Simulation summary

We ran CHGNet 0.3.0 (machine-learned potential) on YP in Fm-3m and found that its shear modulus (Hill average) is 24.29 GPa, its Young's modulus (Hill average) is 66.77 GPa, its elastic constant C11 is 148.2 GPa, its elastic constant C12 is 59.07 GPa, its elastic constant C44 is 15.79 GPa and its Poisson's ratio (Hill average) is 0.375.

We ran PET-MAD-S 1.6 (machine-learned potential) on Mo2W2TaHf in Imm2 and found that its shear modulus (Hill average) is 78.10 GPa and its Young's modulus (Hill average) is 207.1 GPa.

When Cu2NiCo in R-3m is calculated with MACE-MPA-0 (machine-learned potential), the shear modulus (Hill average) is 74.48 GPa, the Young's modulus (Hill average) is 194.2 GPa, the elastic constant C11 is 304.8 GPa, the elastic constant C12 is 128.5 GPa, the elastic constant C13 is 80.53 GPa and the elastic constant C33 is 299.1 GPa.

We ran rigid-ion Morse (force field) on Zr3GeO8 in Immm and found that its shear modulus (Hill average) is 115.9 GPa and its Young's modulus (Hill average) is 302.8 GPa.